Calculated properties

r2SCAN gives an excess Na atom in non-crystalline Cu50Zr50 (seeded in the largest open-volume sites and relaxed, site-averaged) (remark: a learned potential made the glass) a magnetic moment of Na (at rest) of 0 μB and a distance from Na to its nearest atom (at rest) of 2.63 Å.

r2SCAN predicts that Na on Ta's site in Ta2C (space group P-3m1) has a magnetic moment of Na of 0 μB, a relaxation volume of 2.7 Å³, a shortest Na-C distance of 2.35 Å and a shortest Na-Ta distance of 2.98 Å.